Computed values

r²SCAN gives ErFeB4 [Pbam, #55] a density of electronic states at εF of 0.19 per eV per atom.

r²SCAN predicts that V12NiSn3 [Pmmm] has a density of electronic states at εF of 0.91 per eV per atom.

r²SCAN predicts that SrCa6La [C2/m, #12] has a density of electronic states at εF of 0.90 per eV per atom.

r²SCAN gives SrAuInGa2 [Imm2, #44] a density of electronic states at εF of 0.32 per eV per atom.

r²SCAN predicts that La12Ni6Sb [Im-3] has a density of electronic states at εF of 1.18 per eV per atom.

r²SCAN predicts that Mg2Au3Zn5 [Cmc21, #36] has a density of electronic states at εF of 0.23 per eV per atom.

r²SCAN gives LaScAl [P4/nmm, #129] a density of electronic states at εF of 0.74 per eV per atom.

r²SCAN predicts that Nb2Pt3 [Immm, #71] has a density of electronic states at εF of 0.56 per eV per atom.

r²SCAN gives Ca3Pd7Au2 [R-3m, #166] a density of electronic states at εF of 0.46 per eV per atom.

r²SCAN+rVV10 gives Ba2YGeS5 [Cmc21, #36] a density of electronic states at εF of 0.038 per eV per atom.

r²SCAN gives CaRhGe3 [Cmmm, #65] a density of electronic states at εF of 0.40 per eV per atom.

r²SCAN predicts that Sc2MgPd4Ga [R-3m, #166] has a density of electronic states at εF of 0.51 per eV per atom.

r²SCAN predicts that AuSc6Se3S2 [C2/m, #12] has a density of electronic states at εF of 0.41 per eV per atom.

r²SCAN predicts that V2GeN [P63/mmc, #194] has a density of electronic states at εF of 0.42 per eV per atom.

r²SCAN predicts that Ba2Si3 [Cmcm, #63] has a density of electronic states at εF of 0.39 per eV per atom.

r²SCAN predicts that Hf6VAs2 [P-62m, #189] has a density of electronic states at εF of 0.67 per eV per atom.

r²SCAN predicts that ScHfCu2Sn2 [P3m1, #156] has a density of electronic states at εF of 0.37 per eV per atom.

r²SCAN predicts that MnNiP [Pnma] has a density of electronic states at εF of 0.42 per eV per atom.

r²SCAN predicts that SrEuZn2O2S2 [P3m1] has a density of electronic states at εF of 0.13 per eV per atom.

r²SCAN predicts that Y2Ni3PdAs4 [P-4m2, #115] has a density of electronic states at εF of 0.36 per eV per atom.

r²SCAN predicts that Y6Pd2Au [Immm, #71] has a density of electronic states at εF of 0.91 per eV per atom.

r²SCAN predicts that Sc4MgRu3 [P4/mmm, #123] has a density of electronic states at εF of 0.68 per eV per atom.

r²SCAN predicts that BaSr5Pt3 [P2/m] has a density of electronic states at εF of 0.30 per eV per atom.

r²SCAN predicts that Ti6GaC [R-3, #148] has a density of electronic states at εF of 0.65 per eV per atom.

r²SCAN+rVV10 gives CaYNi2 [R3m, #160] a density of electronic states at εF of 0.55 per eV per atom.

r²SCAN predicts that Rh6Zn2B [Fm-3m, #225] has a density of electronic states at εF of 0.73 per eV per atom.

r²SCAN gives Ba2Sr2Au [P4/mmm, #123] a density of electronic states at εF of 0.84 per eV per atom.

r²SCAN gives CaRh2B2N [I4/mmm] a density of electronic states at εF of 0.25 per eV per atom.

r²SCAN predicts that V2IrSi2 [P4/mbm] has a density of electronic states at εF of 0.38 per eV per atom.

r²SCAN gives TiRuAs [Pnma, #62] a density of electronic states at εF of 0.75 per eV per atom.

r²SCAN gives Mn4ZnC2P [P-6m2, #187] a density of electronic states at εF of 0.19 per eV per atom.

r²SCAN gives TiV2W2 [P21/m] a density of electronic states at εF of 1.05 per eV per atom.